Computed values

* Nb₂N (diniobium nitride) (P6₃/mmc, hexagonal): LDA theoretical bandgap energy 0.00 eV; vs measured: Nb2N (hexagonal, P63/mmc): band gap = 0 eV (a metal, no gap)
* Y3Al2InN6 (C2/m), on the lattice of Y3Sc2InN6: GGA-PBEsol minimum optical phonon frequency ω_min at the Γ point (imaginary modes negative) -306.1 cm⁻¹, ⟨ε_∞⟩ 8.871, isotropically averaged refractive index n(λ → ∞) 2.978